Computed values

C<sub>10</sub>H<sub>4</sub>Cl<sub>2</sub>N<sub>2</sub>S (space group No. 2) by HSE06 -> theoretical band gap 2.18 eV
Sr<sub>2</sub>InSn (space group No. 225) by r2SCAN -> theoretical band gap 0.00 eV